Computed values

optB86b-vdW on r²SCAN geometries run on molybdenum mononitride in Pnma, orthorhombic, vacancy-mediated Be diffusion, replacing molybdenum, paired with a molybdenum vacancy, with b < c < a (remark: the same calculation in r2SCAN missed its lab check; the perfect host can distort, which makes this less sure; a structure wasn't relaxed in its final electronic state) finished: diffusion activation energy at constant vacancy concentration = 2.08 eV
ωB97M-V/SMD//B3LYP-D4 run on the second intermediate in the aqueous cleavage of the Si-N bond of Si(CH3)2(NH2)-NHSiH3 (a cluster model of SiCN) by HF with HCl, 3 further explicit waters, etchant at 1 mol/L, its parts already together, associative path; at this point: adduct finished: Wiberg bond index of the Si–N bond to the leaving group = 0.46, q_IAO(central Si) = 1.64 e, q_IAO(leaving N) = -0.94 e, WBI(Si–F, new bond) = 0.57
HSE06-D3(BJ)//r²SCAN+rVV10 with a ωB97M-V cluster correction run on α-cristobalite SiO2(101) with 4.9 single silanols per nm², reaction O-Zr(MeCp)2(OMe)* + NH3 → O-Zr(MeCp)2(NH2)* + MeOH (co-reactant's ligand exchange; following O-H* + Zr(MeCp)2Me(OMe) → O-Zr(MeCp)2(OMe)* + CH4; the grafted Zr is bonded to one O of the surface), 1.63 nm² cell (remark: r2SCAN+rVV10 missed its lab check on barriers) finished: intrinsic activation energy (adsorbed state to transition state) = 0.50 eV, transition-state energy relative to the separated reactants = 0.08 eV, activation energy of the back reaction from an intermediate = 0.31 eV, largest energy rise from any state to any later state along the reaction coordinate, including product desorption = 1.21 eV
r²SCAN+rVV10 run on bare Mo(110), band of the Si-H stretch of SiH bonded to three Mo (one mode per cell) at the reacting site before the step Cl* + SiH3* → SiH3Cl (earlier: SiH3Cl dissociates at its bond to Cl), 1.1 nm² cell (remark: such values missed their lab check in r2SCAN+rVV10) finished: harmonic frequency = 2196 cm-1, anharmonic wavenumber estimated from a Morse potential = 2115 cm-1, harmonic band position after H → D exchange = 1581 cm-1
DD-PBE0 on HSE06 geometries run on alpha-aluminium oxide, Ni interstitial, charge -1, spin 1/2, about C1 symmetry, nucleus: Al with 5 O at 1.83 to 2.07 Å and 1 Ni at 2.28 Å, 2.28 Å from the atom with the most spin (remark: this charge is never the stable one; the isotropic part lacks core polarization) finished: ²⁷Al Fermi contact coupling A_iso = 498 MHz, ²⁷Al anisotropic hyperfine constant b (A∥ = a + 2b) = 14.6 MHz
LDA on r²SCAN+rVV10 geometries run on polar o-phase (Pca21) HfO2 (101) film with 8 layers of metal ions and vacuum on both sides, ε_biaxial = -1.5%, bare slab, polar axis ∥ [001] (remark: not checked against measurements) finished: bulk energy change from the unstrained monoclinic (P21/c) phase to the parent crystal at the slab's strain = 49.6 meV per cation
hybrid DFT (HSE06) run on diamond cubic Si in Fd-3m, Pt on Si's site next to Te on Si's site, charge +1, spin 1/2, about Cs symmetry, nucleus: Si with 3 Si at 2.32 to 2.36 Å and 1 Pt at 2.33 Å, 2.33 Å from the atom with the most spin finished: Voronoi atomic spin population ρ = 0.203 electrons, s-orbital spin population in the atom's PAW sphere = 0.011 electrons, p-projected spin magnetization within the atom's PAW sphere = 0.074 electrons, Nd↑ − Nd↓ in the atom's PAW sphere = 0.001 electrons
DFT (r2SCAN) run on HfZrO4 in Pc, Al on Hf's site next to W on Hf's site, an ordered alloy, in its lowest form at each charge (remark: the supercell may bias an open shell's anisotropy; not checked against measurements) finished: slope of the defect formation energy versus biaxial strain in the (001) plane (tensile positive) for charge state 0 = 90 meV/%, strain derivative of the defect formation energy under uniaxial tension along [100], charge state 0 = -7 meV/%